{"compound": "rhombohedral Cs2PbO6H6", "space_group": "R-3", "method": "r2SCAN", "computed least direct gap with spin-orbit coupling [eV]": 2.91}
{"compound": "monoclinic Au2SeCl6", "space_group": "C2/c", "method": "r2SCAN+rVV10", "computed least direct gap with spin-orbit coupling [eV]": 1.35}